HISS gives a Ga vacancy near the HfO2/GaAs(110) interface (7.1 Å from interface 2 on the GaAs side, lower GaAs (110) abutting HfO2, 4×As coordination) (remark: one site in one model; a metastable level in HSE06; the defect moves or rebonds away from this site; the same calculation in HSE06 missed its lab check) a (+3/+2) charge transition level above the VBM of GaAs of 0.53 eV, a (+2/+1) charge transition level above the VBM of GaAs of 0.01 eV, a (+1/0) charge transition level above the VBM of GaAs of 1.09 eV, a (+1/-1) charge transition level above the VBM of GaAs of 0.58 eV and a (0/-1) charge transition level above the VBM of GaAs of 0.07 eV.